DFT results

At the DFT (r2SCAN) level, Sc<sub>2</sub>Rh<sub>3</sub>Zn<sub>2</sub> [No. 12] shows an electronic density of states at the Fermi level N(E<sub>F</sub>) of 0.41 per eV per atom.
According to DFT (r2SCAN), Sc2Ir3Si4 [Cmce] has an electronic density of states at the Fermi level N(E<sub>F</sub>) of 0.38 per eV per atom.
According to DFT (r2SCAN), CoTe (cobalt(II) telluride) [No. 194] has an electronic density of states at the Fermi level N(E<sub>F</sub>) of 0.31 per eV per atom.
At the DFT (r2SCAN) level, Ba2InSi [Amm2] shows an electronic density of states at the Fermi level N(E<sub>F</sub>) of 0.52 per eV per atom.
At the DFT (r2SCAN) level, Ag<sub>13</sub>Sb<sub>2</sub> [No. 2] shows an electronic density of states at the Fermi level N(E<sub>F</sub>) of 0.27 per eV per atom.
At the DFT (r2SCAN) level, AlHf4N2S [P-6m2] shows an electronic density of states at the Fermi level N(E<sub>F</sub>) of 0.31 per eV per atom.
According to DFT (r2SCAN), BaNiCuAs<sub>2</sub> [No. 119] has an electronic density of states at the Fermi level N(E<sub>F</sub>) of 0.57 per eV per atom.
According to DFT (r2SCAN), full-Heusler Co<sub>2</sub>ZrGa [No. 225] has an electronic density of states at the Fermi level N(E<sub>F</sub>) of 0.25 per eV per atom.
At the r2SCAN+rVV10 level, Bi<sub>2</sub>InSe<sub>4</sub> [No. 166] shows an electronic density of states at the Fermi level N(E<sub>F</sub>) of 0.85 per eV per atom.
At the DFT (r2SCAN) level, La<sub>2</sub>ScAl [No. 11] shows an electronic density of states at the Fermi level N(E<sub>F</sub>) of 1.11 per eV per atom.
At the r2SCAN+rVV10 level, AgNb2S4 [P3m1] shows an electronic density of states at the Fermi level N(E<sub>F</sub>) of 0.39 per eV per atom.
According to DFT (r2SCAN), MgCuAgAu [No. 216] has an electronic density of states at the Fermi level N(E<sub>F</sub>) of 0.28 per eV per atom.
According to DFT (r2SCAN), V<sub>4</sub>Cr<sub>3</sub>Ru<sub>2</sub> [No. 164] has an electronic density of states at the Fermi level N(E<sub>F</sub>) of 0.34 per eV per atom.
At the DFT (r2SCAN) level, Ca<sub>3</sub>Zn<sub>3</sub>Si [No. 12] shows an electronic density of states at the Fermi level N(E<sub>F</sub>) of 0.54 per eV per atom.
According to DFT (r2SCAN), Sr<sub>2</sub>Zn<sub>5</sub>Sn [No. 63] has an electronic density of states at the Fermi level N(E<sub>F</sub>) of 0.61 per eV per atom.
According to DFT (r2SCAN), Ti<sub>6</sub>MnRu<sub>5</sub> [No. 71] has an electronic density of states at the Fermi level N(E<sub>F</sub>) of 0.24 per eV per atom.
At the DFT (r2SCAN) level, HfNbMn<sub>4</sub> [No. 216] shows an electronic density of states at the Fermi level N(E<sub>F</sub>) of 0.51 per eV per atom.
According to DFT (r2SCAN), TiTaMn2 [Fm-3m] has an electronic density of states at the Fermi level N(E<sub>F</sub>) of 0.51 per eV per atom.
According to DFT (r2SCAN), Pd<sub>3</sub>InSn<sub>2</sub> [No. 11] has an electronic density of states at the Fermi level N(E<sub>F</sub>) of 0.28 per eV per atom.
At the DFT (r2SCAN) level, LiBaRh<sub>2</sub>As<sub>2</sub> [No. 164] shows an electronic density of states at the Fermi level N(E<sub>F</sub>) of 0.44 per eV per atom.
According to DFT (r2SCAN), Sc3VC4 [Immm] has an electronic density of states at the Fermi level N(E<sub>F</sub>) of 0.33 per eV per atom.
At the DFT (r2SCAN) level, Y<sub>4</sub>MgZn<sub>2</sub>Al [No. 166] shows an electronic density of states at the Fermi level N(E<sub>F</sub>) of 0.85 per eV per atom.
At the DFT (r2SCAN) level, Y3AuC2 [P63/mmc] shows an electronic density of states at the Fermi level N(E<sub>F</sub>) of 0.076 per eV per atom.
According to r2SCAN+rVV10, Cu2HgSnTe2S2 [C2, No. 5] has an electronic density of states at the Fermi level N(E<sub>F</sub>) of 0.003 per eV per atom.